the aqueous cleavage of the Si-N bond of Si(NH2)2F-N(SiH3)2 (a cluster model of silicon nitride) by water, 3 further explicit waters, in pure water, associative path by r2SCAN-D4/SMD//B3LYP-D4 (remark: this method missed its lab check) → Gibbs energy of the reactant complex relative to the separated reactants (25 °C) 16.4 kJ/mol, Gibbs energy of the first intermediate relative to the separated reactants (adduct, 25 °C) 39.0 kJ/mol, Gibbs energy of the second transition state relative to the separated reactants (3 H transfers, 25 °C) 45.3 kJ/mol, Gibbs energy of the second intermediate relative to the separated reactants (adduct, 25 °C) -17.1 kJ/mol, Gibbs energy of the third transition state relative to the separated reactants (H transfer, 25 °C) 8.7 kJ/mol, Gibbs energy of the third intermediate relative to the separated reactants (adduct, 25 °C) 8.7 kJ/mol
wet-etch step in which aqueous F⁻ breaks the Si(OH)2-Si bond on a Si(100)-like edge of the H-capped Si10 cage, 3 further explicit waters, etchant at 1 mol/L, associative path by r2SCAN-D4/SMD//B3LYP-D4 (remark: this method missed its lab check) → Gibbs energy of the reactant complex relative to the separated reactants (25 °C) 3.9 kJ/mol, Gibbs energy of the first transition state relative to the separated reactants (Si-F forms, 25 °C) 31.8 kJ/mol, Gibbs energy of the first intermediate relative to the separated reactants (adduct, 25 °C) 20.2 kJ/mol, Gibbs energy of the second transition state relative to the separated reactants (Si-Si breaks, 25 °C) 25.5 kJ/mol, Gibbs energy of the second intermediate relative to the separated reactants (with the bond broken and a new group on the center, 25 °C) 0.9 kJ/mol, Gibbs energy of the third transition state relative to the separated reactants (H transfer, 25 °C) 2.6 kJ/mol
Sn–N hydrolysis step in wet etching of surface-oxidized tin nitride by pure water (Sn(OH)3-NHSn(OH)3 cluster), 3 further explicit waters, in pure water, hydrolysis by LC-ωPBE-D3(BJ)/SMD//B3LYP-D4 (remark: this method missed its lab check; includes the metal's uptake of water; the metal may hold too few waters; forms with a further bridge, which can be much lower, were left out) → Gibbs energy of the reactant complex relative to the separated reactants (25 °C) -86.1 kJ/mol, Gibbs energy of the transition state relative to the separated reactants (Sn-N breaks, 25 °C) -32.9 kJ/mol, Gibbs energy of the product complex relative to the separated reactants (25 °C) -89.2 kJ/mol
hydrolytic cleavage of the silicon–tin bond of the SiGeSn model compound SiF3-SnH3 by H2O in an aqueous medium, 3 further explicit waters, in pure water, associative path by r2SCAN-D4/SMD//B3LYP-D4 (remark: this method missed its lab check) → Gibbs energy of the reactant complex relative to the separated reactants (25 °C) 21.1 kJ/mol, Gibbs energy of the first transition state relative to the separated reactants (Si-O forms, 25 °C) 26.4 kJ/mol, Gibbs energy of the first intermediate relative to the separated reactants (adduct, 25 °C) 14.0 kJ/mol, Gibbs energy of the second intermediate relative to the separated reactants (adduct, 25 °C) 8.1 kJ/mol, Gibbs energy of the third transition state relative to the separated reactants (Si-Sn breaks, 25 °C) 39.1 kJ/mol, Gibbs energy of the third intermediate relative to the separated reactants (with the bond broken and a new group on the center, 25 °C) 8.8 kJ/mol
OH⁻-mediated Ge–Si bond scission in the SiGe model cluster Ge(SiH3)2(OH)-SiH3 in water, 3 further explicit waters, etchant at 1 mol/L, direct path with no adduct by ωB97M-V/C-PCM//B3LYP-D4 (remark: this method missed its lab check) → Gibbs energy of the reactant complex relative to the separated reactants (25 °C) 8.6 kJ/mol, Gibbs energy of the intermediate relative to the separated reactants (with the bond broken and a new group on the center, 25 °C) 70.3 kJ/mol, Gibbs energy of the second transition state relative to the separated reactants (H transfer, 25 °C) 81.3 kJ/mol, Gibbs energy of the product complex relative to the separated reactants (25 °C) 5.5 kJ/mol
H3PO4-aided aqueous reaction of water with the SiCN model cluster Si(CH2SiH3)(OH)2-NHSiH3 that breaks the Si–N bond, 3 further explicit waters, etchant at 1 mol/L, associative path by LC-ωPBE-D3(BJ)/SMD//B3LYP-D4 (remark: this method missed its lab check) → Gibbs energy of the reactant complex relative to the separated reactants (25 °C) 23.7 kJ/mol, Gibbs energy of the first transition state relative to the separated reactants (Si-O forms, 25 °C) 42.4 kJ/mol, Gibbs energy of the first intermediate relative to the separated reactants (adduct, 25 °C) 26.6 kJ/mol, Gibbs energy of the second intermediate relative to the separated reactants (adduct, 25 °C) 21.4 kJ/mol, Gibbs energy of the third transition state relative to the separated reactants (Si-N breaks, 25 °C) 26.9 kJ/mol, Gibbs energy of the product complex relative to the separated reactants (25 °C) -32.8 kJ/mol
aqueous-phase reaction of the [BF3-F]⁻ anion with water to break the B-F bond, 3 further explicit waters, in pure water, direct path with no adduct by ωB97M-V/C-PCM//B3LYP-D4 (remark: this method missed its lab check) → Gibbs energy of the reactant complex relative to the separated reactants (25 °C) 22.5 kJ/mol, Gibbs energy of the transition state relative to the separated reactants (B-O forms and B-F breaks, 25 °C) 145.9 kJ/mol, Gibbs energy of the product complex relative to the separated reactants (25 °C) 41.0 kJ/mol
hydrolytic cleavage of the silicon–germanium bond of the SiGe model compound SiHF2-GeH3 by H2O in an aqueous medium, 3 further explicit waters, in pure water, associative path by PBE0-D3(BJ)/SMD//B3LYP-D4 (remark: this method missed its lab check) → Gibbs energy of the reactant complex relative to the separated reactants (25 °C) 22.6 kJ/mol, Gibbs energy of the first transition state relative to the separated reactants (Si-O forms and 2 H transfers, 25 °C) 43.2 kJ/mol, Gibbs energy of the intermediate relative to the separated reactants (adduct, 25 °C) 23.6 kJ/mol, Gibbs energy of the second transition state relative to the separated reactants (Si-Ge breaks and 2 H transfers, 25 °C) 65.1 kJ/mol, Gibbs energy of the product complex relative to the separated reactants (25 °C) -77.8 kJ/mol
the aqueous cleavage of the Si-O bond of Si(OH)2F-OSi(OH)3 (a cluster model of SiO2) by H2O2 (keeping its O-O bond), 3 further explicit waters, etchant at 1 mol/L, associative path by ωB97M-V/SMD//B3LYP-D4 (remark: this method missed its lab check) → Gibbs energy of the reactant complex relative to the separated reactants (25 °C) 12.7 kJ/mol, Gibbs energy of the first transition state relative to the separated reactants (Si-O forms and H transfer, 25 °C) 47.9 kJ/mol, Gibbs energy of the first intermediate relative to the separated reactants (adduct, 25 °C) 47.7 kJ/mol, Gibbs energy of the second transition state relative to the separated reactants (H transfer, 25 °C) 71.4 kJ/mol, Gibbs energy of the second intermediate relative to the separated reactants (adduct, 25 °C) 71.4 kJ/mol, Gibbs energy of the third transition state relative to the separated reactants (Si-O breaks, 25 °C) 75.7 kJ/mol
acidic hydrolysis of Si(OSiH3)(NH2)2-NHSiH3 (a SiON cluster model) at the Si-N bond by H3O⁺ in aqueous solution, 3 further explicit waters, etchant at 1 mol/L, associative path by PBE0-D3(BJ)/SMD//B3LYP-D4 (remark: this method missed its lab check) → Gibbs energy of the reactant complex relative to the separated reactants (25 °C) -13.9 kJ/mol, Gibbs energy of the first transition state relative to the separated reactants (Si-O forms, 25 °C) 9.2 kJ/mol, Gibbs energy of the first intermediate relative to the separated reactants (adduct, 25 °C) -15.3 kJ/mol, Gibbs energy of the second intermediate relative to the separated reactants (adduct, 25 °C) -9.4 kJ/mol, Gibbs energy of the third intermediate relative to the separated reactants (adduct, 25 °C) -60.1 kJ/mol, Gibbs energy of the fourth transition state relative to the separated reactants (Si-O forms, 25 °C) -19.2 kJ/mol
the aqueous cleavage of the Ge-Ge bond of GeH(GeH3)2-GeH3 (a cluster model of germanium) by F⁻, 3 further explicit waters, etchant at 1 mol/L, direct path with no adduct by r2SCAN-D4/SMD//B3LYP-D4 (remark: this method missed its lab check) → Gibbs energy of the reactant complex relative to the separated reactants (25 °C) 34.2 kJ/mol, Gibbs energy of the first transition state relative to the separated reactants (Ge-F forms and Ge-Ge breaks, 25 °C) 145.7 kJ/mol, Gibbs energy of the intermediate relative to the separated reactants (with the bond broken and a new group on the center, 25 °C) 138.2 kJ/mol, Gibbs energy of the second transition state relative to the separated reactants (Ge-O forms and H transfer, 25 °C) 149.6 kJ/mol, Gibbs energy of the product complex relative to the separated reactants (25 °C) 78.2 kJ/mol
the aqueous cleavage of the Ga-O bond of Ga(OH)2(H2O)-OGa(OH)2(H2O) (a cluster model of Ga2O3) by two HF, 3 further explicit waters, etchant at 1 mol/L, its parts already together, a path on which the metal first binds the new group by PBE0-D3(BJ)/SMD//B3LYP-D4 (remark: this method missed its lab check; includes the metal's uptake of water; the metal may hold too few waters; forms with a further bridge, which can be much lower, were left out) → Gibbs energy of the reactant complex relative to the separated reactants (25 °C) -16.2 kJ/mol, Gibbs energy of the first transition state relative to the separated reactants (Ga-F forms, 25 °C) 0.5 kJ/mol, Gibbs energy of the first intermediate relative to the separated reactants (with the bond whole and a new group other than water on the metal, 25 °C) -34.5 kJ/mol, Gibbs energy of the second transition state relative to the separated reactants (Ga-F forms, 25 °C) -0.8 kJ/mol, Gibbs energy of the second intermediate relative to the separated reactants (with the bond whole and a new group other than water on the metal, 25 °C) -55.4 kJ/mol, Gibbs energy of the third transition state relative to the separated reactants (Ga-O breaks, 25 °C) -13.3 kJ/mol
the aqueous cleavage of the Sn-O bond of Sn(OH)3-OIn(OH)2(H2O) (a cluster model of an oxide of In, Ga, Zn or Sn, such as IGZO or ITO) by H3PO4, 3 further explicit waters, etchant at 1 mol/L, a path on which the metal first binds the new group by PBE0-D3(BJ)/SMD//B3LYP-D4 (remark: this method missed its lab check; includes the metal's uptake of water; the metal may hold too few waters; forms with a further bridge, which can be much lower, were left out) → Gibbs energy of the reactant complex relative to the separated reactants (25 °C) -102.1 kJ/mol, Gibbs energy of the first transition state relative to the separated reactants (Sn-O forms, 25 °C) -64.2 kJ/mol, Gibbs energy of the first intermediate relative to the separated reactants (with the bond whole and a new group other than water on the metal, 25 °C) -112.5 kJ/mol, Gibbs energy of the second transition state relative to the separated reactants (Sn-O forms, 25 °C) -98.0 kJ/mol, Gibbs energy of the second intermediate relative to the separated reactants (with the bond whole and a new group other than water on the metal, 25 °C) -123.1 kJ/mol, Gibbs energy of the third transition state relative to the separated reactants (Sn-O breaks, 25 °C) -58.7 kJ/mol
splitting of the Zr–N bond of Zr(OH)3-NH2 (a molecular model of the oxidised surface of zirconium nitride) on reaction with H3PO4 in water, 3 further explicit waters, etchant at 1 mol/L, a path on which the metal first binds the new group by ωB97M-V/SMD//B3LYP-D4 (remark: this method missed its lab check; includes the metal's uptake of water; the metal may hold too few waters) → Gibbs energy of the reactant complex relative to the separated reactants (25 °C) -124.9 kJ/mol, Gibbs energy of the first transition state relative to the separated reactants (Zr-O forms, 25 °C) -89.7 kJ/mol, Gibbs energy of the first intermediate relative to the separated reactants (with the bond whole and a new group other than water on the metal, 25 °C) -159.8 kJ/mol, Gibbs energy of the second transition state relative to the separated reactants (Zr-O forms, 25 °C) -119.8 kJ/mol, Gibbs energy of the second intermediate relative to the separated reactants (with the bond whole and a new group other than water on the metal, 25 °C) -163.0 kJ/mol, Gibbs energy of the third transition state relative to the separated reactants (Zr-N breaks and H transfer, 25 °C) -115.7 kJ/mol
the aqueous cleavage of the Ge-Ge bond of Ge(GeH3)(SiH3)(OH)-GeH3 (a cluster model of SiGe) by OH⁻, 3 further explicit waters, etchant at 1 mol/L, associative path by ωB97M-V/C-PCM//B3LYP-D4 (remark: this method missed its lab check) → Gibbs energy of the reactant complex relative to the separated reactants (25 °C) 10.8 kJ/mol, Gibbs energy of the first transition state relative to the separated reactants (Ge-O forms and H transfer, 25 °C) 29.1 kJ/mol, Gibbs energy of the first intermediate relative to the separated reactants (adduct, 25 °C) 29.8 kJ/mol, Gibbs energy of the second transition state relative to the separated reactants (Ge-Ge breaks, 25 °C) 59.3 kJ/mol, Gibbs energy of the second intermediate relative to the separated reactants (with the bond broken and a new group on the center, 25 °C) 43.7 kJ/mol, Gibbs energy of the third transition state relative to the separated reactants (H transfer, 25 °C) 75.2 kJ/mol
Si–C bond cleavage in the low-k organosilicate cluster model Si(OSiH3)3–CH3 by OH⁻ with N(CH3)4⁺ in aqueous solution, 3 further explicit waters, etchant at 1 mol/L, its parts already together, associative path by r2SCAN-D4/SMD//B3LYP-D4 (remark: this method missed its lab check) → Gibbs energy of the reactant complex relative to the separated reactants (25 °C) 32.5 kJ/mol, Gibbs energy of the first transition state relative to the separated reactants (Si-O forms, 25 °C) 54.9 kJ/mol, Gibbs energy of the intermediate relative to the separated reactants (adduct, 25 °C) 20.6 kJ/mol, Gibbs energy of the second transition state relative to the separated reactants (Si-C breaks and H transfer, 25 °C) 128.2 kJ/mol, Gibbs energy of the product complex relative to the separated reactants (25 °C) -110.2 kJ/mol
scission by aqueous OH⁻ of the Ge–N bond in a Ge(OH)3-NHGe(OH)3 cluster modeling the oxidized surface of germanium nitride, 3 further explicit waters, etchant at 1 mol/L, associative path by r2SCAN-D4/SMD//B3LYP-D4 (remark: this method missed its lab check) → Gibbs energy of the reactant complex relative to the separated reactants (25 °C) -25.8 kJ/mol, Gibbs energy of the first transition state relative to the separated reactants (Ge-O forms and H transfer, 25 °C) -8.1 kJ/mol, Gibbs energy of the first intermediate relative to the separated reactants (adduct, 25 °C) -25.1 kJ/mol, Gibbs energy of the second transition state relative to the separated reactants (H transfer, 25 °C) -9.8 kJ/mol, Gibbs energy of the second intermediate relative to the separated reactants (adduct, 25 °C) -32.1 kJ/mol, Gibbs energy of the third transition state relative to the separated reactants (H transfer, 25 °C) -22.9 kJ/mol
Si-N bond breaking in silicon nitride (modeled by the cluster Si(NHSiH3)2F-NHSiH3) by an aqueous etchant of HF plus H3PO4, 3 further explicit waters, etchant at 1 mol/L, its parts already together, associative path by r2SCAN-D4/SMD//B3LYP-D4 (remark: this method missed its lab check) → Gibbs energy of the reactant complex relative to the separated reactants (25 °C) 13.2 kJ/mol, Gibbs energy of the first transition state relative to the separated reactants (Si-F forms and H transfer, 25 °C) 34.8 kJ/mol, Gibbs energy of the first intermediate relative to the separated reactants (adduct, 25 °C) -15.7 kJ/mol, Gibbs energy of the second transition state relative to the separated reactants (2 H transfers, 25 °C) -3.9 kJ/mol, Gibbs energy of the second intermediate relative to the separated reactants (adduct, 25 °C) -6.5 kJ/mol, Gibbs energy of the third transition state relative to the separated reactants (Si-O forms, 25 °C) 8.2 kJ/mol
aqueous Si-O bond rupture in the Si(NH2)3-OSiH3 cluster model of Si oxynitride with HF2⁻ as the etching species, 3 further explicit waters, etchant at 1 mol/L, associative path by ωB97M-V/SMD//B3LYP-D4 (remark: this method missed its lab check) → Gibbs energy of the reactant complex relative to the separated reactants (25 °C) 23.4 kJ/mol, Gibbs energy of the first transition state relative to the separated reactants (Si-F forms, 25 °C) 29.8 kJ/mol, Gibbs energy of the first intermediate relative to the separated reactants (adduct, 25 °C) -33.4 kJ/mol, Gibbs energy of the second transition state relative to the separated reactants (2 H transfers, 25 °C) 40.1 kJ/mol, Gibbs energy of the second intermediate relative to the separated reactants (adduct, 25 °C) 34.9 kJ/mol, Gibbs energy of the third transition state relative to the separated reactants (Si-O breaks and H transfer, 25 °C) 49.4 kJ/mol
OH⁻-mediated Si–O bond scission in the SiO2 model cluster SiF3-OSi(OH)F2 in water, 3 further explicit waters, etchant at 1 mol/L, associative path by LC-ωPBE-D3(BJ)/SMD//B3LYP-D4 (remark: this method missed its lab check) → Gibbs energy of the reactant complex relative to the separated reactants (25 °C) -43.1 kJ/mol, Gibbs energy of the first intermediate relative to the separated reactants (adduct, 25 °C) -56.6 kJ/mol, Gibbs energy of the second transition state relative to the separated reactants (3 H transfers, 25 °C) -54.9 kJ/mol, Gibbs energy of the second intermediate relative to the separated reactants (adduct, 25 °C) -99.6 kJ/mol, Gibbs energy of the third transition state relative to the separated reactants (Si-O forms, 25 °C) -66.5 kJ/mol, Gibbs energy of the third intermediate relative to the separated reactants (adduct, 25 °C) -74.3 kJ/mol
aqueous oxidation of the Si-Si bond of SiH3-SiH3 (a cluster model of silicon) by H2SO5, 3 further explicit waters, etchant at 1 mol/L, its parts already together, one-step oxidation by r2SCAN-D4/SMD//B3LYP-D4 (remark: this method missed its lab check) → Gibbs energy of the reactant complex relative to the separated reactants (25 °C) 28.2 kJ/mol, Gibbs energy of the transition state relative to the separated reactants (2 Si-O bonds form, Si-Si breaks, O-O breaks and 2 H transfers, 25 °C) 82.9 kJ/mol, Gibbs energy of the product complex relative to the separated reactants (25 °C) -461.5 kJ/mol
aqueous cleavage of the Ti-N bond of Ti(NH2)3-NHTi(NH2)3 (a cluster model of a nitrogen-rich nitride of Ti) by water, 3 further explicit waters, in pure water, hydrolysis by r2SCAN-D4/SMD//B3LYP-D4 (remark: this method missed its lab check; includes the metal's uptake of water; the metal may hold too few waters; forms with a further bridge, which can be much lower, were left out) → Gibbs energy of the reactant complex relative to the separated reactants (25 °C) -341.2 kJ/mol, Gibbs energy of the transition state relative to the separated reactants (Ti-N breaks, 25 °C) -310.8 kJ/mol, Gibbs energy of the product complex relative to the separated reactants (25 °C) -380.5 kJ/mol
Ge–H bond scission by HF(aq) in the Ge(SiH3)3–H cluster model of SiGe, 3 further explicit waters, etchant at 1 mol/L, direct path with no adduct by DLPNO-CCSD(T)/CBS//B3LYP-D4 plus ωB97M-V/SMD solvation (remark: this method missed its lab check) → Gibbs energy of the reactant complex relative to the separated reactants (25 °C) 35.2 kJ/mol, Gibbs energy of the transition state relative to the separated reactants (Ge-F forms, Ge-H breaks and H transfer, 25 °C) 168.4 kJ/mol, Gibbs energy of the product complex relative to the separated reactants (25 °C) 37.1 kJ/mol
aqueous cleavage of the Ge-O bond of Ge(OH)3-OSiH3 (a cluster model of SiGe's oxide) by H2O2 (keeping its O-O bond), 3 further explicit waters, etchant at 1 mol/L, associative path by r2SCAN-D4/SMD//B3LYP-D4 (remark: this method missed its lab check) → Gibbs energy of the reactant complex relative to the separated reactants (25 °C) 14.8 kJ/mol, Gibbs energy of the first transition state relative to the separated reactants (Ge-O forms and H transfer, 25 °C) 33.2 kJ/mol, Gibbs energy of the intermediate relative to the separated reactants (adduct, 25 °C) 29.3 kJ/mol, Gibbs energy of the second transition state relative to the separated reactants (Ge-O breaks and H transfer, 25 °C) 53.9 kJ/mol, Gibbs energy of the product complex relative to the separated reactants (25 °C) 29.7 kJ/mol